{"formula": "ScHf2Rh3", "sg": "P4/mmm", "xc": "r²SCAN", "average Bader volume of Sc [Å^3]": 10.5, "average Bader volume of Hf [Å^3]": 13.1, "average Bader volume of Rh [Å^3]": 21.9}
{"formula": "C7H4BClF3KO", "sg": "P21/c", "xc": "r²SCAN+rVV10", "average Bader volume of K [Å^3]": 17.9, "average Bader volume of H [Å^3]": 6.6, "average Bader volume of B [Å^3]": 1.4, "average Bader volume of C [Å^3]": 11.0, "average Bader volume of O [Å^3]": 18.5, "average Bader volume of Cl [Å^3]": 31.4}
{"formula": "Li2MnTi2S6", "sg": "C2/m", "xc": "r²SCAN", "average Bader volume of Li [Å^3]": 3.6, "average Bader volume of Mn [Å^3]": 10.7, "average Bader volume of Ti [Å^3]": 8.8, "average Bader volume of S [Å^3]": 26.9}
{"formula": "Ni4Pt3Zn", "sg": "C2", "xc": "r²SCAN", "average Bader volume of Ni [Å^3]": 10.5, "average Bader volume of Pt [Å^3]": 16.9, "average Bader volume of Zn [Å^3]": 10.1}
{"formula": "TaNbVMo", "sg": "Imm2", "xc": "r²SCAN", "average Bader volume of Ta [Å^3]": 17.4, "average Bader volume of Nb [Å^3]": 16.6, "average Bader volume of V [Å^3]": 12.5, "average Bader volume of Mo [Å^3]": 18.6}
{"formula": "Fr8Br4Cl3", "sg": "C2/m", "xc": "r²SCAN+rVV10", "average Bader volume of Fr [Å^3]": 50.1, "average Bader volume of Br [Å^3]": 47.8, "average Bader volume of Cl [Å^3]": 41.9}
{"formula": "AgBiGe2Se6", "sg": "C2/c", "xc": "r²SCAN+rVV10", "average Bader volume of Ag [Å^3]": 20.8, "average Bader volume of Bi [Å^3]": 24.8, "average Bader volume of Ge [Å^3]": 16.3, "average Bader volume of Se [Å^3]": 31.2}
{"formula": "TiNbMn2", "sg": "P4/mmm", "xc": "r²SCAN", "average Bader volume of Ti [Å^3]": 9.9, "average Bader volume of Nb [Å^3]": 14.6, "average Bader volume of Mn [Å^3]": 15.2}
{"formula": "Ni6Cu3Al", "sg": "P21/m", "xc": "r²SCAN", "average Bader volume of Ni [Å^3]": 12.0, "average Bader volume of Cu [Å^3]": 10.9, "average Bader volume of Al [Å^3]": 5.0}
{"formula": "Sc4Bi2AsTe", "sg": "P2/m", "xc": "r²SCAN+rVV10", "average Bader volume of Sc [Å^3]": 12.2, "average Bader volume of Bi [Å^3]": 39.0, "average Bader volume of As [Å^3]": 33.2, "average Bader volume of Te [Å^3]": 37.0}
{"formula": "Hf5SnGe2", "sg": "I4/mcm", "xc": "r²SCAN", "average Bader volume of Hf [Å^3]": 17.2, "average Bader volume of Sn [Å^3]": 28.7, "average Bader volume of Ge [Å^3]": 22.3}
{"formula": "Ba2Sr6Cu5Co3O24", "sg": "P2", "xc": "r²SCAN+U", "average Bader volume of Ba [Å^3]": 19.4, "average Bader volume of Sr [Å^3]": 15.1, "average Bader volume of Cu [Å^3]": 7.2, "average Bader volume of Co [Å^3]": 6.8, "average Bader volume of O [Å^3]": 11.5}
{"formula": "La3CuO6", "sg": "Cmc21", "xc": "r²SCAN", "average Bader volume of La [Å^3]": 18.8, "average Bader volume of Cu [Å^3]": 11.3, "average Bader volume of O [Å^3]": 15.1}
{"formula": "Ba2InAsO", "sg": "P21/m", "xc": "r²SCAN+rVV10", "average Bader volume of Ba [Å^3]": 28.1, "average Bader volume of In [Å^3]": 31.1, "average Bader volume of As [Å^3]": 38.0, "average Bader volume of O [Å^3]": 17.8}
{"formula": "Li2MgPd4Al", "sg": "R-3m", "xc": "r²SCAN", "average Bader volume of Li [Å^3]": 3.0, "average Bader volume of Mg [Å^3]": 5.4, "average Bader volume of Pd [Å^3]": 23.1, "average Bader volume of Al [Å^3]": 6.8}
{"formula": "C11H12N4O7S", "sg": "P1", "xc": "r²SCAN+rVV10", "average Bader volume of C [Å^3]": 8.9, "average Bader volume of H [Å^3]": 5.2, "average Bader volume of O [Å^3]": 16.5, "average Bader volume of N [Å^3]": 10.1, "average Bader volume of S [Å^3]": 7.1}
{"formula": "Na3LiNp2Te6", "sg": "C2/m", "xc": "r²SCAN+rVV10", "average Bader volume of Na [Å^3]": 10.1, "average Bader volume of Li [Å^3]": 4.5, "average Bader volume of Np [Å^3]": 22.4, "average Bader volume of Te [Å^3]": 48.7}
{"formula": "C7H13Cl3HgN2", "sg": "Cc", "xc": "r²SCAN+rVV10", "average Bader volume of N [Å^3]": 11.2, "average Bader volume of H [Å^3]": 6.4, "average Bader volume of Hg [Å^3]": 23.2, "average Bader volume of C [Å^3]": 9.4, "average Bader volume of Cl [Å^3]": 32.0}
{"formula": "La2ZrIr4Ga3", "sg": "P-4m2", "xc": "r²SCAN", "average Bader volume of La [Å^3]": 21.0, "average Bader volume of Zr [Å^3]": 14.5, "average Bader volume of Ir [Å^3]": 24.6, "average Bader volume of Ga [Å^3]": 14.2}
{"formula": "elpasolite K2NaInF6", "xc": "r²SCAN", "average Bader volume of K [Å^3]": 20.2, "average Bader volume of Na [Å^3]": 7.3, "average Bader volume of In [Å^3]": 10.8, "average Bader volume of F [Å^3]": 16.2}
{"formula": "RbAmPo2", "sg": "R-3m", "xc": "r²SCAN+rVV10", "average Bader volume of Rb [Å^3]": 30.7, "average Bader volume of Am [Å^3]": 24.7, "average Bader volume of Po [Å^3]": 54.7}
{"formula": "RbPdAuCl6", "sg": "Cm", "xc": "r²SCAN+rVV10", "average Bader volume of Rb [Å^3]": 26.1, "average Bader volume of Pd [Å^3]": 21.7, "average Bader volume of Au [Å^3]": 23.1, "average Bader volume of Cl [Å^3]": 28.7}
{"formula": "Sc6NiPt5", "sg": "Cmmm", "xc": "r²SCAN", "average Bader volume of Sc [Å^3]": 10.2, "average Bader volume of Ni [Å^3]": 19.0, "average Bader volume of Pt [Å^3]": 25.8}
{"formula": "CaCrCoP2", "sg": "I-4m2", "xc": "r²SCAN", "average Bader volume of Ca [Å^3]": 13.2, "average Bader volume of Cr [Å^3]": 10.9, "average Bader volume of Co [Å^3]": 12.7, "average Bader volume of P [Å^3]": 21.4}